Q: What does time-dependent LDA give for MnCo2 (P-3m1)?
A: The main EELS peak energy (TDDFT) is 25.9 eV.